Calculated properties

compound & symmetry & theory & result \\
\hline
C4H8AgBF4S2 & P-1 & HSE & theoretical minimum direct energy gap 4.05 eV; bandgap calculated with spin–orbit coupling (SOC) 4.04 eV \\
InSnS2Br & P2_1/m & HSE & theoretical minimum direct energy gap 2.03 eV; bandgap calculated with spin–orbit coupling (SOC) 1.95 eV; theoretical min. direct gap (incl. SOC) 2.02 eV \\
Na3PaU2N6 & C2/m & HSE & theoretical minimum direct energy gap 3.01 eV \\
RaSrP6 & Cm & HSE & theoretical minimum direct energy gap 0.65 eV; bandgap calculated with spin–orbit coupling (SOC) 0.60 eV; theoretical min. direct gap (incl. SOC) 0.66 eV \\